{"formula": "monoclinic zirconia", "sg": "P2₁/c, No. 14", "case": "strontium replacing zirconium paired with niobium replacing zirconium (Sr(Zr)–Nb(Zr)), charge -2, spin 1/2, about C1 symmetry, nucleus: Zr with 7 O at 1.99 to 2.31 Å, 3.92 Å from the atom with the most spin", "xc": "PBEsol on HSE06 geometries", "remark": "hardly checked against measurements for such a metal; the isotropic part is numerically unsure by about 3 MHz; the isotropic part lacks core polarization", "⁹¹Zr Fermi contact term A_iso [MHz]": 6.56}
{"formula": "reaction 7 Al(CH3CH(CH2)CH3)3(g) + 2 Ni(CH2CHCH2)Cp(g) → Ni2Al3(s) + 2 Al(CH3CH(CH2)CH3)2(CH2CHCH2)(g) + 2 AlCp(g) + 17 CH3C(CH2)CH3(g) + 17/2 H2(g)", "xc": "ωB97M(2) with measured sublimation enthalpies and rev-vdW-DF2's formation energy of the solid", "remark": "the same calculation in ωB97M-V missed its lab check", "enthalpy change of the reaction at 298 K [eV]": 11.48}
{"formula": "wurtzite ZnO with 25% Be on the cation sublattice", "case": "(0001) film, equibiaxial strain -2%, one SQS realization (Zn₃₆Be₁₂O₄₈), lowest unconstrained path found for polarization switching in 48 f.u.", "xc": "r2SCAN+rVV10", "remark": "not checked against measurements", "ferroelectric switching barrier [meV per formula unit]": 54.9}
{"formula": "tetragonal (P42/nmc) Hf₀.₅Zr₀.₅O₂ co-doped with 6.25 at.% La and 6.25 at.% Ta (cation basis)", "case": "in-plane cell vectors of the polar phase's (001) plane scaled by +2% biaxial strain, own orientation of lowest energy, one special quasi-random Hf₁₄Zr₁₄La₂Ta₂O₆₄ cell", "xc": "r2SCAN+rVV10", "remark": "the tetragonal cell is distorted, and is tetragonal only on average", "crystallographic density [g/cc]": 7.940, "effective polar phonon frequency [cm⁻¹]": 323}
{"formula": "zinc-blende boron nitride", "case": "magnesium replacing boron paired with magnesium replacing boron (Mg(B)–Mg(B)), charge 0, spin 1, about C2v symmetry, nucleus: N with 2 B at 1.46 to 1.47 Å and 2 Mg at 1.86 Å, with the most spin", "xc": "r2SCAN on HSE06 geometries", "remark": "probably depends on the cell's size; in a test radical the isotropic part was over 25% off the all-electron value", "a_iso(¹⁴N) [MHz]": 13.2, "dipolar hyperfine coupling T of ¹⁴N (A∥ = A_iso + 2T) [MHz]": 12.0}
{"formula": "N replacing O near the interface of an amorphous HfO₂ layer on amorphous InGa₃Zn₂O₈", "case": "z = 5.5 Å into a-HfO₂ (z = 0 at interface 1), bonding neighbors: 4 Hf", "xc": "hybrid DFT (HSE06)", "remark": "one site in one model; a metastable level; includes a wider rearrangement of the stack; this method missed its lab check", "Fermi level above the amorphous InGa₃Zn₂O₈ VBM at which charge states +3 and +2 have equal formation energy [eV]": 2.12, "energy from the +3/+2 transition level up to the amorphous InGa₃Zn₂O₈ CBM [eV]": 0.75, "Fermi level above the amorphous HfO₂ VBM at which charge states +3 and +2 have equal formation energy [eV]": 1.59, "energy from the +3/+2 transition level up to the amorphous HfO₂ CBM [eV]": 3.96, "Fermi level above the amorphous InGa₃Zn₂O₈ VBM at which charge states +1 and 0 have equal formation energy [eV]": 2.50, "energy from the +1/0 transition level up to the amorphous InGa₃Zn₂O₈ CBM [eV]": 0.36}
{"formula": "clean a-Al₂O₃ slab", "case": "C atom (in CF; bonded to F, and to O and Al of the surface) of reacted CF2 (split into CF (on Al and O) and F (on Al)), θ = 0.90 nm⁻²", "xc": "HSE06 ΔSCF on r2SCAN+rVV10 geometries", "remark": "its lab check passed, but had no case like this; one small patch, and a learned potential made the glass; other products may be lower; less sure, as electrons probably drifted into a level that the hole pulls down", "BE(C 1s) relative to E_vac of the surface prior to adsorption (single-line experimental calibration) [eV]": 295.54}
{"formula": "reaction cyclo[CH2CH2CH2CHCH]* → cyclo[CH2CH2CHCHCH]* + H* on Mo/N-terminated β-Mo2N(001)", "xc": "harmonic transition-state theory on RPBE//rev-vdW-DF2", "base-10 logarithm of the forward reaction rate constant in s⁻¹ at 200 °C": 7.6, "base-10 logarithm of the forward reaction rate constant in s⁻¹ at 300 °C": 8.5, "base-10 logarithm of the forward reaction rate constant in s⁻¹ at 400 °C": 9.1, "300 °C reverse rate constant per site at unit coverages, log10(k/s⁻¹)": 6.5, "log10 of the reaction probability per gas-surface collision at 300 °C": -7.6}
{"formula": "(101)-oriented alpha-cristobalite SiO₂ with 4.9 Q3 Si-OH surface sites per nm²", "case": "band of the Si-H stretch of SiH2 bonded to N and O (2 modes per cell) at the reacting site after the step O-SiMe3* + SiH2(NEt2)2 → O-SiH2(NEt2)* + SiMe3(NEt2) (earlier: SiMe3(NMe2) binds at O-H and loses NMe2 as HNMe2), 1.6 nm² surface cell", "xc": "r2SCAN+rVV10", "remark": "not checked against measurements; the product may have lower forms", "integrated IR absorption intensity per cell, polarised along the surface normal [km/mol]": 21}
{"formula": "CH₃OH on Rh(111) precovered with C5HF6O2 (hfac) at 1.3 per nm²", "case": "1.57 nm² cell, hfac: hexafluoroacetylacetonate", "xc": "RPBE//rev-vdW-DF2", "remark": "the same calculation in rev-vdW-DF2 missed its lab check on clean surfaces", "E_ads (negative if bound) [eV]": -0.35}
{"formula": "gaseous Hf(CF3)(NMe2)3", "case": "name: tris(dimethylamido)(trifluoromethyl)hafnium", "xc": "ωB97X-D3(BJ)", "distance between the central Hf atom and a coordinating C atom [Å]": 2.340, "distance between the central Hf atom and a coordinating N atom [Å]": 2.019, "carbon–hafnium–nitrogen angle [°]": 106, "angle between two Hf–N bonds [°]": 113}
{"formula": "clean Ru(0001)", "case": "band of the skeletal bend at W bonded to five F and three Ru (mixed with the Ru-F stretch of F bonded to Ru and W; the lower in wavenumber of 2 such; one mode per cell) at the reacting site before the step WF5* → WF4* + F* (earlier: WF6 dissociates at its bond to F), 1.0 nm² surface cell", "xc": "rev-vdW-DF2", "remark": "such values missed their lab check in r2SCAN+rVV10", "band position (harmonic approximation) [cm⁻¹]": 311}
{"formula": "clean Y₂O₃(111) slab with the bixbyite structure", "case": "ligand transfer O* + BF3 → O-BF2* + F*, which hands F to a top Y atom (originally bonded to 5 O), 1.94 nm² supercell", "xc": "HSE06-D3(BJ)//r2SCAN+rVV10", "remark": "not checked against measurements", "E_ads before reaction (negative = bound) [eV]": -2.93}
{"formula": "monoclinic HfO2", "sg": "P21/c", "case": "Sc on Hf's site next to interstitial Cu, charge -1, spin 1/2, about C1 symmetry, nucleus: Hf with 7 O at 2.08 to 2.26 Å and 1 Cu at 2.68 Å, 2.68 Å from the atom with the most spin", "xc": "PBEsol on HSE06 geometries", "remark": "hardly checked against measurements for such a metal; this charge is never the stable one; the orbital term is left out, and may be large; the isotropic part lacks core polarization", "A_iso(¹⁷⁷Hf) [MHz]": -0.36, "axial part (A∥ − A_iso)/2 of the ¹⁷⁷Hf hyperfine tensor [MHz]": 3.27}
{"formula": "pristine GaN (101̄0) facet", "case": "surface Ga atom (bonded to 3 N, and to O of the adsorbate; 0.1 Å below the adsorbate-free surface's top heavy atom) beside reacted AlMe2(OiPr) (split into C4H10AlO (on Ga and N) and CH3 (on Ga)), θ = 1.01 nm⁻²", "xc": "PBEsol ΔSCF on r2SCAN+rVV10 geometries", "remark": "its lab check passed, but had no case like this; its calibration, in a metal, may not carry over; other products may be lower", "BE(Ga 2p3/2) relative to E_vac of the surface prior to adsorption (single-line experimental calibration) [eV]": 1121.77}
{"formula": "Si (silicon)", "case": "sulfur substitutional paired with a sulfur substitutional (S(Si)–S(Si)), N↑ − N↓ equivalent to 1 μB at q = +1 and 0 μB at q = 0", "xc": "DFT (r2SCAN)", "remark": "depends on the cell's size; such energies were too low in their lab check", "E_em for electron capture at q = +1 (vertical, if radiative) [eV]": 0.08, "Franck-Condon photoionization energy for electron release from charge 0 [eV]": 0.11, "vertical transition energy for radiative hole capture, initial charge state 0 [eV]": 0.67, "vertical photoionization energy for hole emission from charge state +1 [eV]": 0.69}
{"formula": "O interstitial in amorphous In₂O₃", "case": "at a site where it rests at charge 0 as a peroxide ion, with O bonded to In at 2.20 Å, In at 2.49 Å, In at 2.58 Å, In at 2.65 Å, and O bonded to In at 2.21 Å, In at 2.27 Å, In at 2.31 Å", "xc": "HISS", "remark": "a learned potential made the glass; not checked against measurements, and a related check on crystals missed; a single hole may be bound too weakly; one site in one model; a lower form of another sort isn't counted", "E_CBM - E(0/-1) [eV]": 0.24, "E_CBM - E(-1/-2) [eV]": 1.73, "acceptor ionization energy (0/-1) [eV]": 2.62, "E(-1/-2) - E_VBM [eV]": 1.13}
{"formula": "interstitial H near the interface of Al2O3 on Ge(001)", "case": "2.2 Å into the Ge from interface 2, the lower (001) face of Ge against Al2O3, bonded to 1 O at charge +1, bonded to 1 Ge at charge -1, Fermi level at the VBM of Ge, against H2 molecules", "xc": "DFT (r2SCAN)", "remark": "one site in one model; not checked against measurements", "E^f (q = 0) [eV]": 1.11, "E^f (q = -1) [eV]": 1.26}
{"formula": "TiB₂ (titanium diboride)", "sg": "P6/mmm, No. 191", "case": "fluorine trapped by the boron vacancy, F coordination: 3 Ti + 4 B", "xc": "DFT (r2SCAN)", "remark": "rough, from a coarse k-mesh", "trace of the relaxation volume tensor [Å3]": 7.6}
{"formula": "gaseous Sc(NH2)(NEtMe)", "case": "name: amido(ethylmethylamido)scandium", "xc": "ωB97M-V//ωB97X-D3(BJ)", "remark": "not checked against measurements", "adiabatic ionisation energy to the rearranged cation [eV]": 5.22}
{"formula": "amorphous Ga-Zn-O with Ga:Zn = 1:2", "case": "O atom (bonded to 1 Ga and 3 Zn; to 1 Ga and 2 Zn without the defect; 3.34 Å from the defect) at an O vacancy (charge 0; the missing O was bonded to 1 Ga and 3 Zn; nearest metals Zn at 1.7 Å, Zn at 1.8 Å, Zn at 1.9 Å, Ga at 3.0 Å and Zn at 3.2 Å)", "xc": "LAK on r2SCAN geometries", "remark": "such values missed their lab check; a learned potential made the glass; includes a lasting rearrangement of the glass", "nuclear quadrupole coupling constant C_Q of ¹⁷O [MHz]": -3.10}
{"formula": "cyclo[CH₂CH₂CH₂CH₂CH₂CH]* + * → cyclo[CH₂CH₂CH₂CH₂CHCH]* + H* over Ir(100)", "xc": "RPBE//rev-vdW-DF2", "activation barrier relative to the adsorbed reactant [eV]": 0.43}
{"formula": "reaction HI* → H* + I* on Mo(110) precovered with 2.3 acac per nm²", "case": "1.75 nm² cell, acac: acetylacetonate", "xc": "optB88-vdW//rev-vdW-DF2", "remark": "the same calculation in rev-vdW-DF2 missed its lab check on clean surfaces' barriers; the layer rearranges into a higher form than its reference, and a lower one may exist; the layer has a lower arrangement that the search missed; the saddle is mainly another motion than the bond's breaking", "reverse barrier referenced to the products adsorbed separately [eV]": 3.16}
{"formula": "the gas-phase dissociative electron attachment e⁻ + ZrCl3(hmds) → ZrCl3 + hmds⁻", "case": "hmds: bis(trimethylsilyl)amido", "xc": "PBE0-D3(BJ)//ωB97X-D3(BJ)", "remark": "not checked against measurements", "thermochemical onset at 0 K [eV]": 2.14}
{"formula": "BSG dielectric containing four boron atoms per 15 silicon atoms (represented by Si₃₀B₈O₇₂)", "case": "reaction Si-O + H2 → Si-H + H-O of one molecule with one Si-O bond, for one representative 1.62 Å Si–O bond, attacked Si coordinated by 4 O, leaving O by 2 Si, Si–O–Si angle 136°", "xc": "r2SCAN+rVV10", "remark": "the glass is a bond-switching model", "calculated zone-centre energy gap of the cell prior to the molecule's arrival [eV]": 6.21, "calculated supercell band gap at Γ with the unreacted molecule nearby [eV]": 6.23, "calculated E_g(Γ) at the transition state [eV]": 5.47, "calculated HOMO–LUMO gap of the product cell at Γ [eV]": 6.18}
{"formula": "Sc-doped orthorhombic Pbcn HfO₂ with 6.25% of cation sites doped and charge-compensating O vacancies on 1.56% of O sites", "case": "in-plane cell vectors of the polar phase's (001) plane scaled by 0% biaxial strain, own orientation of lowest energy, one special quasi-random Hf₃₀Sc₂O₆₃ cell", "xc": "r2SCAN+rVV10", "remark": "not checked against measurements", "shortest cell edge in the pseudocubic setting [Å]": 5.019, "length of the middle pseudocubic axis [Å]": 5.224, "max(a_pc, b_pc, c_pc) [Å]": 5.575}
{"formula": "β-silicon carbide", "case": "vanadium replacing silicon, 3C polytype, charge -1, spin 1, about Td symmetry, nucleus: C with 3 Si at 1.85 Å and 1 V at 2.02 Å, 2.02 Å from the atom with the most spin, mean of 4 alike", "xc": "r2SCAN on HSE06 geometries", "remark": "in a test radical the isotropic part was over 25% off the all-electron value", "isotropic HFCC for ¹³C [MHz]": -11.6, "¹³C anisotropic hyperfine parameter b (A∥ = a + 2b) [MHz]": 0.37}
{"formula": "TaC (tantalum carbide)", "sg": "Fm3̄m, No. 225", "case": "vacancy-mediated tin diffusion, substitutional on the Ta site, paired with V_Ta", "xc": "RPBE on r2SCAN geometries", "remark": "not checked against measurements", "E_b(solute–vacancy), with E_b > 0 for attraction [eV]": 0.11}
{"formula": "amorphous In-Zn-O with In:Zn = 1:2", "case": "Zn atom (neighbours O at 1.97, 1.98, 1.98 and 2.01 Å; nearest metal Zn at 2.90 Å; 3.42 Å from the defect) at interstitial H (charge +1; as a hydroxyl; nearest metals Zn at 2.3 Å, In at 2.5 Å, In at 2.6 Å, In at 2.8 Å and In at 2.9 Å)", "xc": "HSE06 ΔSCF on r2SCAN geometries", "remark": "not checked against measurements; a learned potential made the glass; without the cell's charged background, about 0.2 eV higher per unit of positive charge", "Zn 2p XPS binding energy shift vs. the mean over Zn atoms in the defect-free film [eV]": 0.09}
{"formula": "a-In–Ga–Zn–O with cation ratio In:Ga:Zn = 1:3:2", "case": "In atom (neighbours O at 2.03, 2.07, 2.19, 2.22 and 2.27 Å; nearest metal Ga at 3.05 Å; 2.29 Å from the defect) at an O vacancy (charge +2; the missing O was bonded to 2 In, 1 Ga and 1 Zn; nearest metals Zn at 2.2 Å, In at 2.3 Å, In at 2.3 Å, Ga at 2.9 Å and Ga at 3.2 Å)", "xc": "HSE06 on r2SCAN geometries", "remark": "such values missed their lab check, which had only other elements; a learned potential made the glass", "¹¹⁵In quadrupolar coupling constant C_Q [MHz]": -127, "electric field gradient asymmetry parameter": 0.48}
{"formula": "F⁻-induced Si–N bond scission in Si(NH₂)₃-NH₂ (a cluster representing silicon nitride) in water", "case": "1 M etchant, 4 more waters treated explicitly, associative channel", "xc": "B3LYP-D4/C-PCM", "remark": "this method missed its lab check; ωB97M-V's Si-N barriers are far below those from measured etch rates", "free energy difference at 25 °C between the two points that fix the ωB97M-V barrier (upper minus lower) [kJ mol⁻¹]": 65.6}
{"formula": "ZrSi₂ (zirconium disilicide)", "sg": "Cmcm, No. 63", "case": "lithium replacing silicon (Li(Si)), lowest-energy inequivalent site", "xc": "DFT (r2SCAN)", "Bader charge on Li [e]": 0.82, "atomic magnetic moment of lithium [μ_B]": 0, "trace of the relaxation volume tensor [Å3]": 0.0, "d_min(Li-Si) [Å]": 2.52, "d_min(Li-Zr) [Å]": 2.72}